Simulation summary

Formula, Symmetry, Theory, Remark, Alloy formation enthalpy from the P4/nmm parent compounds HfNbPd and HfNbNi [meV atom⁻¹]
Hf2Nb2NiPd, P4mm, SevenNet-0 (machine-learned potential), -, 28.68
Hf4Nb4Ni3Pd, I4mm, HSE06, doubtful: it includes the strain energy of another functional's geometry, 9.164